First-principles data

hexagonal Zr6BAs2 (P-62m, No. 189) | r²SCAN | ε″ (interband, 3 eV): 11 | ε″ (interband, 5 eV): 10
BaEuPBr (R3m) | r2SCAN+rVV10 | ε″ (interband, 0.5 eV): 6.5 | ε″ (interband, 0.75 eV): 3.7 | ε″ (interband, 1 eV): 2.7 | ε″ (interband, 1.25 eV): 1.3 | ε″ (interband, 1.5 eV): 1.2 | ε″ (interband, 2 eV): 2.6